Benchmark for PbGeS3 (P21/c)

### Density
| source | value | notes |
|---|---|---|
| expt. | 5.05 g/cm³ | monoclinic |
| r2SCAN meta-GGA | 4.59 g/cm³ | calculated |
| rev-vdW-DF2 | 4.996 g/cm³ | calculated |
| r2SCAN+rVV10 | 5.02 g/cm³ | calculated |
| DFT (PBE) | 4.2 g/cm³ | calculated |

### Band gap
| source | value | notes |
|---|---|---|
| expt. | 2.4 eV | monoclinic |
| expt. | 2.57 eV | monoclinic |
| HSE06 hybrid DFT | 2.70 eV | calculated |
| HSE06@PBE | 2.50 eV | calculated |
| r2SCAN meta-GGA | 2.35 eV | calculated |
| DD-RSH-CAM with spin-orbit coupling | 2.90 eV | calculated |
| rev-vdW-DF2 | 1.61 eV | calculated |
| DFT-LDA | 1.58 eV | calculated |
| DFT (PBE) | 1.82 eV | calculated |
| r2SCAN+rVV10 | 2.14 eV | calculated |